Simulation summary

crystal; symmetry; case; theory; remark; result
Pb2ZrTiO6; R3m; interstitial Ta; r2SCAN with HSE06 band edges; "a lower state may be missing; the guest may have taken a host atom's site; an unsure finite-size correction; such peaks were too low in GaN"; peak photon energy emitted if hole capture by the +4 charge state is radiative 1.81 eV
HfSiO4; I41/amd; As on O's site; r2SCAN with HSE06 band edges; "such peaks were too low in GaN; this method missed its lab check on levels"; peak photon energy emitted if hole capture by the -1 charge state is radiative 3.27 eV
β-gallium oxide; -; Re on the Ga site, 4i site, CN = 6 (O), mean d = 2.00 Å; r2SCAN with HSE06 band edges; such peaks were too low in GaN; PL peak position for radiative electron capture by the +2 charge state 1.57 eV
gallium phosphide; -; Ru on the Ga site; r2SCAN with HSE06 band edges; such peaks were too low in GaN; peak photon energy emitted if hole capture by the -1 charge state is radiative 1.17 eV
4H-silicon carbide; -; Sn on the C site, 2b site, CN = 4 (Si), d_avg = 1.88 Å; r2SCAN with HSE06 band edges; such peaks were too low in GaN; PL peak position for radiative electron capture by the +1 charge state 1.72 eV
α-Si3N4; P31c; Li on Si's site, on the 6c site with 4 N neighbours at a mean 1.74 Å; r2SCAN with HSE06 band edges + a polaron self-interaction correction; "an unsure finite-size correction; a charge may not be stable; such peaks were too low in GaN"; PL peak position for radiative electron capture by the -2 charge state 2.27 eV
h-boron nitride; P63/mmc, #194; Si interstitial; r2SCAN+rVV10 with HSE06 band edges; "a lower state may be missing; such peaks were too low in GaN"; PL peak position for radiative electron capture by the +1 charge state 1.53 eV
rutile titanium dioxide; -; Pt on the Ti site; r2SCAN with HSE06 band edges; "a charge may not be stable; such peaks were too low in GaN"; PL peak position for radiative electron capture by the +1 charge state 2.09 eV
Al7BN8; Cm, #8; Ru on the B site, alloy with an ordered atomic arrangement; r2SCAN with HSE06 band edges; such peaks were too low in GaN; PL peak position for radiative electron capture by the +1 charge state 1.93 eV
molybdenite (molybdenum disulfide); P63/mmc, #194; Ag on the Mo site; r2SCAN+rVV10 with HSE06 band edges; such peaks were too low in GaN; PL peak position for radiative electron capture by the 0 charge state 0.81 eV
tetragonal zirconia; -; Cu on the Zr site; r2SCAN with HSE06 band edges; "such peaks were too low in GaN; this method missed its lab check on levels"; PL peak position for radiative electron capture by the -1 charge state 2.82 eV
GaAl7N8; Cm; C on Ga's site, an ordered alloy; r2SCAN with HSE06 band edges; "a charge may not be stable; such peaks were too low in GaN; this method missed its lab check on levels"; peak photon energy emitted if hole capture by the 0 charge state is radiative 2.41 eV